Simulation summary

Hf4CoP (P4/mcc) by r2SCAN -> abs(CQ) for Co 8.94 MHz, highest zero-field quadrupole resonance frequency of the Co nuclei 1.92 MHz, Vzz at the P nucleus 7.48 ×10²¹ V/m², (Vxx − Vyy)/Vzz at the P site 0.00
Hf9In2Ga (P4/mmm) by r2SCAN -> abs(CQ) for Ga 2.94 MHz, highest zero-field quadrupole resonance frequency of the Ga nuclei 1.47 MHz
Rh3ZnIn2 (P4/mmm) by r2SCAN -> abs(CQ) for In 5.58 MHz, highest zero-field quadrupole resonance frequency of the In nuclei 0.930 MHz
Mg2Co3Ga (P6_3/mmc) by r2SCAN -> abs(CQ) for Co 2.29 MHz, highest zero-field quadrupole resonance frequency of the Co nuclei 0.484 MHz, Vzz at the Ga nucleus -11.2 ×10²¹ V/m², (Vxx − Vyy)/Vzz at the Ga site 0.00, abs(CQ) for Ga 46.1 MHz, highest zero-field quadrupole resonance frequency of the Ga nuclei 23.1 MHz
InGaBr3 (P2_1/c) by r²SCAN+rVV10 -> abs(CQ) for Ga 37.9 MHz, highest zero-field quadrupole resonance frequency of the Ga nuclei 19.0 MHz
MoCoZn (I4mm) by r2SCAN -> abs(CQ) for Co 13.2 MHz, highest zero-field quadrupole resonance frequency of the Co nuclei 2.78 MHz, Vzz at the Zn nucleus -1.08 ×10²¹ V/m², (Vxx − Vyy)/Vzz at the Zn site 0.00, abs(CQ) for Zn 3.18 MHz, highest zero-field quadrupole resonance frequency of the Zn nuclei 0.955 MHz
Pd2ZrSb (P6_3/mmc) by r2SCAN -> abs(CQ) for Zr 8.05 MHz, highest zero-field quadrupole resonance frequency of the Zr nuclei 2.41 MHz, Vzz at the Sb nucleus -0.44 ×10²¹ V/m², (Vxx − Vyy)/Vzz at the Sb site 0.00, abs(CQ) for Sb 5.74 MHz, highest zero-field quadrupole resonance frequency of the Sb nuclei 1.72 MHz
Al2SbP (P-4m2) by r²SCAN+rVV10 -> abs(CQ) for Sb 77.5 MHz, highest zero-field quadrupole resonance frequency of the Sb nuclei 23.2 MHz, Vzz at the P nucleus -1.68 ×10²¹ V/m², (Vxx − Vyy)/Vzz at the P site 0.00
C9H9NO3S (P-1) by r²SCAN+rVV10 -> abs(CQ) for S 8.77 MHz, highest zero-field quadrupole resonance frequency of the S nuclei 4.48 MHz
KNaThCl6 (P-31c) by r²SCAN+rVV10 -> abs(CQ) for Na 0.153 MHz, highest zero-field quadrupole resonance frequency of the Na nuclei 0.076 MHz, Vzz at the Th nucleus 4.13 ×10²¹ V/m², (Vxx − Vyy)/Vzz at the Th site 0.00, abs(CQ) for Th 310 MHz, highest zero-field quadrupole resonance frequency of the Th nuclei 93.1 MHz
RbCuSb2Se4·H2O (Pnma) by r2SCAN -> abs(CQ) for Cu 13.1 MHz, highest zero-field quadrupole resonance frequency of the Cu nuclei 6.67 MHz, Vzz at the O nucleus -15.5 ×10²¹ V/m², (Vxx − Vyy)/Vzz at the O site 0.72, abs(CQ) for O 9.57 MHz, highest zero-field quadrupole resonance frequency of the O nuclei 2.65 MHz
brannerite-type copper metavanadate (C2/m) by r²SCAN+U -> abs(CQ) for V 6.15 MHz, highest zero-field quadrupole resonance frequency of the V nuclei 1.28 MHz
CaLaMgAg (P4mm) by r2SCAN -> abs(CQ) for La 0.706 MHz, highest zero-field quadrupole resonance frequency of the La nuclei 0.151 MHz, Vzz at the Mg nucleus 0.40 ×10²¹ V/m², (Vxx − Vyy)/Vzz at the Mg site 0.00, abs(CQ) for Mg 1.94 MHz, highest zero-field quadrupole resonance frequency of the Mg nuclei 0.581 MHz
K3ReO2(CN)4 (P-1) by r2SCAN -> abs(CQ) for O 4.39 MHz, highest zero-field quadrupole resonance frequency of the O nuclei 1.32 MHz
Ca2ZrRh4As3 (P-4m2) by r2SCAN -> abs(CQ) for Zr 15.5 MHz, highest zero-field quadrupole resonance frequency of the Zr nuclei 4.64 MHz
C6H8ClNO (P2_1/c) by r²SCAN+rVV10 -> abs(CQ) for N 1.00 MHz, highest zero-field quadrupole resonance frequency of the N nuclei 0.875 MHz, Vzz at the Cl nucleus -3.82 ×10²¹ V/m², (Vxx − Vyy)/Vzz at the Cl site 0.48, abs(CQ) for Cl 7.54 MHz, highest zero-field quadrupole resonance frequency of the Cl nuclei 3.91 MHz